formula	symmetry	case	method	remark	result	experiment
C8H12S4	P-1, No. 2	external pressure of 1 GPa	DFT-LDA	-	hole mass (harmonic mean over directions) 1.912 m_e	-
carbon ditelluride	R-3c, No. 167	-	r2SCAN+rVV10	-	volume 34 Å³ per atom	-
Fe3InSn2	P6/mmm	at 16 GPa	mTASK	-	density of states within about 0.4 eV of the Fermi level 0.347 states/eV per atom; largest spin moment on one atom 2.431 μB	-
Ba2ZnO2Cl2	C2/m	on the lattice of Sr2ZnO2Cl2	HSE06 hybrid DFT	doubtful: two programs disagree under PBEsol	calculated band gap 5.7 eV	-
RbMg4Sb3	P4/mmm	+1% uniaxial strain along [001]	PBE0	-	volume 32 Å³ per atom	-
BaCuSn3	I4mm, No. 107	-	r2SCAN meta-GGA	-	energy of formation -0.4 eV per atom	-
lead(II) sulfide	R3m, No. 160	-	HISS	-	calculated smallest direct gap 2.613 eV; hole mass (harmonic mean over directions) 0.568 m_e	PbS (halite, Fm-3m): hole mass 0.1 m_e (density-of-states); PbS (rocksalt, Fm-3m): smallest direct gap 0.41 eV (300 K)
RbPbBi	P63mc	+3% biaxial strain in the (11-20) plane, other dimensions held	r2SCAN meta-GGA	-	energy relative to the unstrained cell 9.337 meV/atom; mean in-plane stress, positive in tension 1.101 GPa	-
Sr5CaO6	C2/m, No. 12	ε_biax = -3% in the (010) plane, all other strains zero	HSE06 hybrid DFT	-	mean distance to the nearest neighbour 2.454 Å; shortest distance from O to its first shell of neighbours 2.405 Å; longest distance from O to its first shell of neighbours 2.588 Å	-
Ti2VRuN4	P-6m2, No. 187	-	r2SCAN+D3(BJ)-ATM	-	volume 9 Å³ per atom	-
Ba2LaNbO6	C2/m, No. 12	-	MGGAC	-	mean electron mass 0.82 electron masses	-
La3AsS3	P21/m, No. 11	-0.8% [001] uniaxial strain	DFT (PBEsol)	-	energy relative to the unstrained cell 0.420 meV/atom; uniaxial stress, positive in tension -0.600 GPa	-
rocksalt mercury(II) oxide	-	-	DFT-LDA	doubtful: it includes the strain energy of another functional's geometry	energy relative to the Pnma structure 121.8 meV/atom	-
ordered ZrTe1.25S0.75	Cm, No. 8	-	DFT-LDA	doubtful: the average over energy may be far from the value at the Fermi level itself, and can even change the other way	density of states within about 0.4 eV of the Fermi level 0.252 states/eV per atom	-
HfAuGa	P-62m	on the lattice of HfRhGa	HSE06 hybrid DFT	-	density of states within about 0.2 eV of the Fermi level 0.350 states/eV per atom	-
CsMgF3	Pm-3m	-	r2SCAN meta-GGA	-	volume 15 Å³ per atom	-
Ba5Sb2OSe	P4/mmm	-	TPSSh	-	onset of strong absorption (10 per μm) 1.939 eV; reflectance at 589 nm 28.64 %; refractive index at 589 nm 3.155; extinction coefficient at 589 nm 0.650; refractive index at 193 nm 1.578; extinction coefficient at 193 nm 1.623	-
Cu4MnTe4	I-42m, No. 121	-	DFT (PBEsol)	-	bulk modulus 62 GPa	-
CsGeSbBr6	P312	-	DFT (PBEsol)	doubtful	hole mass (harmonic mean over directions) 4.752 m_e	-
Bi2S2Se	Pnnm	-	r2SCAN meta-GGA	-	volume 30 Å³ per atom	-
ordered Rb0.5Na2.5As	Immm, No. 71	(010) in-plane biaxial strain of +1%	r2SCAN meta-GGA	-	volume 32 Å³ per atom	-
carbon diselenide	Pa-3, No. 205	external pressure of 6 GPa	HSE06 hybrid DFT	-	mean electron mass 1.30 electron masses	-
VPd2Au	R-3m, No. 166	-	LAK	-	density of states within about 0.2 eV of the Fermi level 0.855 states/eV per atom; mean Fermi velocity 4.299 10⁵ m/s	-
stannic oxide	Fd-3m, No. 227	-	GW (G0W0@PBE)	-	calculated smallest direct gap 3.607 eV	SnO2 (P42/mnm): band gap 3.6 eV (n-type)